Computed values

Compound	Symmetry	Functional	Net moment [μB/atom]
LaHSe	P-62m	DFT (PBE)	0.00